DFT results

TaO2I [Cmcm]
functional: r2SCAN+rVV10
bulk modulus: 64 GPa

gold indium tin phosphide AuIn2SnP3 [P3m1]
functional: r2SCAN+rVV10
calculated band gap: 0.48 eV